Simulation summary

When Mg2InPN4 in Pc, No. 7 is calculated with r²SCAN, the G is 82 GPa and the modulus of elasticity in tension is 208 GPa. When MgPdAl in Imma is calculated with r²SCAN, the G is 62 GPa and the modulus of elasticity in tension is 156 GPa.